Pd2Si (palladium silicide) (space group P-62m, No. 189), substitutional Ti on the Si site (TiSi), energetically preferred site among the inequivalent ones
functional: optB86b-vdW on r2SCAN geometries
remark: not checked against measurements
Ti impurity formation energy, referenced to bulk Ti and bulk Si: 0.53 eV

Ti2CN (space group I41/amd, No. 141), substitutional Zr on the Ti site (ZrTi), atomically ordered alloy
functional: optB86b-vdW on r2SCAN geometries
remark: not checked against measurements
Zr impurity formation energy, referenced to bulk Zr and bulk Ti: 0.56 eV

a-Sc2O3, one Ar atom, lowest-energy solute site in one amorphous cell, centred 2.08 Å from the nearest atom of the solute-free host, minimum solute–host separation r(Ar–O) = 2.66 Å
functional: r2SCAN+rVV10
remark: not checked against measurements; a learned potential made the glass; bonds of the glass change
E(host + dissolved gas) − E(host) − E(free gas): 1.11 eV
zero-point energy correction to the solution energy: 0.03 eV

NbB2 (niobium diboride) (space group P6/mmm, No. 191), F bound to the B vacancy, F coordinated by 1 B, vacancy formation energy included, F referenced to gas-phase F2 and removed B to elemental B
functional: r²SCAN
remark: not checked against measurements; the real crystal is probably full of vacancies, unlike this ideal one
dissolution energy neglecting zero-point vibrations: 1.24 eV
ZPE-corrected solution energy: 1.28 eV

W2C (ditungsten carbide) (space group P-31m, No. 162), substitutional Sn on the W site (SnW), element-rich limits at μi = μi(pure element) or where a vacancy formation energy reaches zero, other compounds neglected
functional: r²SCAN
remark: not checked against measurements
Sn impurity formation energy in the W-rich limit, referenced to bulk Sn: 3.34 eV
Sn impurity formation energy in the C-rich limit, referenced to bulk Sn: 3.30 eV

NbC (niobium monocarbide) (space group Fm-3m, No. 225), substitutional Ga on the C site (GaC)
functional: optB86b-vdW on r2SCAN geometries
remark: not checked against measurements
Ga impurity formation energy, referenced to bulk Ga and diamond: 3.58 eV

Mo interstitial in a-TiSi2O6, charge state 0, averaged over the lowest-energy site in each cell
functional: r²SCAN
remark: not checked against measurements; a learned potential made the glass; charge or spin leaves the guest in some cells; an electronic state is unsure
incorporation energy with respect to bulk Mo: 2.65 eV
E_sol vs. isolated Mo atom: -2.97 eV

amorphous Si44O66 (SiOₓ, x = 1.5), one He atom, lowest-energy solute site in one amorphous cell, centred 3.01 Å from the nearest atom of the solute-free host, minimum solute–host separation r(He–O) = 3.02 Å
functional: r2SCAN+rVV10
remark: not checked against measurements; the glass is a bond-switching model
E(host + dissolved gas) − E(host) − E(free gas): -0.05 eV
zero-point energy correction to the solution energy: 0.01 eV